Simulation summary

According to DFT-LDA, the (001) surface of C54 TiSi2 [Fddd] (10.6 Å film) has a γ_surf of 2.23 J/m^2.